{"compound": "Al5AsSb4", "space_group": "R3m", "system": "uniaxially strained by +2% along [1-100]", "method": "DFT-HSE06", "mean transverse strain [%]": -0.471}